DFT results

Formula	Symmetry	Case	Theory	Average nearest-neighbor outward relaxation at the defect site [Å]	Maximum change in position of a host atom [Å]
ordered Hf₀.₅Zr₂Ti₀.₅Si₂	P4/m, no. 83	neutral titanium-on-zirconium antisite, 30-atom cell	DFT-r2SCAN	-0.049	0.067
ZrMnGa5	P4/mmm	neutral Mn vacancy, 28-atom cell	DFT-r2SCAN	-0.133	0.138